First-principles data

At the r2SCAN level, KBaP in P-62m, no. 189 shows a mass per unit volume of 3.49 g/cm^3, a formation energy ΔE_cp relative to the most competing phases of 62 meV/atom and an E_coh of 2.92 eV atom⁻¹.
At the r2SCAN level, MgIn2GeO6 in R3, no. 146 shows a mass per unit volume of 6.33 g/cm^3, a formation energy ΔE_cp relative to the most competing phases of 63 meV/atom and an E_coh of 4.78 eV atom⁻¹.
At the optB86b-vdW level, Rb3BrF in P3m1 shows a mass per unit volume of 3.01 g/cm^3 and a total density of states (TDOS) at E_F of 0.179 per eV per atom.
According to r2SCAN, MgNi6CuN2 in Fm-3m, no. 225 has a mass per unit volume of 7.44 g/cm^3, a formation energy ΔE_cp relative to the most competing phases of 59 meV/atom, an E_coh of 4.42 eV atom⁻¹ and a total density of states (TDOS) at E_F of 0.82 per eV per atom.
At the r2SCAN level, KNaPdTe2 in Cmc21, no. 36 (without spin polarization) shows a mass per unit volume of 4.37 g/cm^3 and an E_coh of 2.94 eV atom⁻¹.
According to r²SCAN+rVV10, BaZn2P2 in I4/mmm has a mass per unit volume of 5.23 g/cm^3, a formation energy ΔE_cp relative to the most competing phases of 25 meV/atom and an E_coh of 3.36 eV atom⁻¹.
At the r2SCAN level, ScAuBe in Pnma, no. 62 shows a mass per unit volume of 8.69 g/cm^3, a formation energy ΔE_cp relative to the most competing phases of 36 meV/atom, an E_coh of 4.33 eV atom⁻¹ and a total density of states (TDOS) at E_F of 0.58 per eV per atom.
According to r²SCAN+rVV10, SrPdCl6 in R-3m, no. 166 has a mass per unit volume of 3.42 g/cm^3, a formation energy ΔE_cp relative to the most competing phases of 64 meV/atom and an E_coh of 3.21 eV atom⁻¹.
According to r2SCAN, WMoB2 in Amm2, no. 38 has a mass per unit volume of 12.13 g/cm^3, an E_coh of 6.94 eV atom⁻¹ and a total density of states (TDOS) at E_F of 0.404 per eV per atom.
At the r2SCAN level, SrTaO3 in I4/mcm, no. 140 shows a mass per unit volume of 8.05 g/cm^3, a formation energy ΔE_cp relative to the most competing phases of 73 meV/atom, an E_coh of 6.78 eV atom⁻¹ and a total density of states (TDOS) at E_F of 0.22 per eV per atom.
At the r2SCAN level, C15 HoAl2 shows a mass per unit volume of 6.12 g/cm^3, a formation energy ΔE_cp relative to the most competing phases of -93 meV/atom and a total density of states (TDOS) at E_F of 0.65 per eV per atom. As measured, it has a density of 6.095 g/cm³ (X-ray density).
At the r²SCAN+rVV10 level, BaPtH4 in P21/c, no. 14 shows a mass per unit volume of 6.69 g/cm^3, a formation energy ΔE_cp relative to the most competing phases of 9 meV/atom and an E_coh of 3.59 eV atom⁻¹.